Simulation summary

The F–Ge complex (F_C–Ge_Si) in 4H-SiC (4H polytype, charge +3, Cs symmetry, atom: the defect's F, with 3 Si as neighbours) was studied in HSE06 at r2SCAN's lattice, where its highest single-atom vibrational wavenumber with all other atoms frozen equals 279 cm⁻¹.
The Si–vacancy complex (Si_Hf–V_O) in monoclinic HfO2 [P2_1/c, No. 14] (charge 0, at a 3-fold site of O, C1 symmetry, atom: the defect's Si, with 3 O as neighbours) was studied in PBEsol at r2SCAN's lattice, where its highest single-atom vibrational wavenumber with all other atoms frozen equals 456 cm⁻¹.